DFT results

crystal; space group; functional; result
V3Fe2Pt3; Immm; r²SCAN; "imaginary part of the interband dielectric function at 3 eV 24; imaginary part of the interband dielectric function at 5 eV 8.7"
Zn12Al17; I-43m; r²SCAN; "imaginary part of the interband dielectric function at 3 eV 6.8; imaginary part of the interband dielectric function at 5 eV 1.4"
Ca₂ZnSi; P2₁/m, #11; r²SCAN; "imaginary part of the interband dielectric function at 0.5 eV 8.7; imaginary part of the interband dielectric function at 0.75 eV 12; imaginary part of the interband dielectric function at 1 eV 21; imaginary part of the interband dielectric function at 1.25 eV 27; imaginary part of the interband dielectric function at 1.5 eV 31; imaginary part of the interband dielectric function at 2 eV 17"
SrScGe; P4/nmm, #129; r²SCAN; "imaginary part of the interband dielectric function at 3 eV 11; imaginary part of the interband dielectric function at 5 eV 5.3"